DFT results

| Formula | Space group | System | Method | Surface energy [J/m2] |
|---|---|---|---|---|
| Fe5Ir | P4/mmm | (101) surface, 10.7 Å film | GGA-PBEsol | 2.92 |